Compound & Space group & Case & Functional & Remark & Electron affinity [eV] \\
\hline
monoclinic CuNiO2 & #12 & (100) face, 4.8 Å film & HSE06 hybrid DFT & doubtful: this k-mesh is coarse for a metal & 3.3 \\
hexagonal neptunium(III) bromide & #176 & (0001) face, 8.7 Å film & r2SCAN meta-GGA & - & 3.8 \\
monoclinic K2HSBr & #11 & (010) face, 9.6 Å film & mBEEF & - & 1.6 \\
monoclinic Pb2HgO2Cl2 & #12 & (010) face, 5.8 Å film & sX-LDA & - & 3.4 \\
tetragonal Zn3SSe2 & #119 & (100) face, 7.8 Å film & HISS+SOC & - & 3.3 \\
monoclinic GeAsSe & #12 & atomically thin sheet, 3 layers & HSE06+D3 & - & 4.0 \\
disodium hexachloropalladate & - & neutral sodium monovacancy in a sheet, 36-atom cell & HSE06 hybrid DFT & doubtful & 8.3 \\
Ca2AsI & R-3m & (11-20) surface, 6.5 Å film & r2SCAN meta-GGA & - & 2.6 \\
monoclinic BaCuBiSe3 & #11 & (010) face, 6.2 Å film & AM05 & - & 3.1 \\
Al2B2P3Sb & R3m & (11-20) surface, 7.3 Å film & HLE17 & - & 5.0 \\
MgZn3O4 & Cmcm & (010) surface, 7.8 Å film & r²SCAN+rVV10 & - & 4.5 \\
RbLiZnO2 & C2/m & (110) surface, 12.7 Å film & DFT (PBEsol) & - & 1.7 \\
Mg5ZnO6 & P-4m2 & (110) surface, 11.9 Å film & DFT (PBEsol) & - & 3.2 \\
Hf3TiS3Se5 & Pm & sheet, 1 layer & rVV10 & - & 5.5 \\
trigonal Cd2ZnS2Te & #156 & (11-20) face, 6.2 Å film & HSE06 hybrid DFT & - & 3.6 \\
CaTlBr3 & - & atomically thin sheet & DFT (PBEsol) & - & 2.6 \\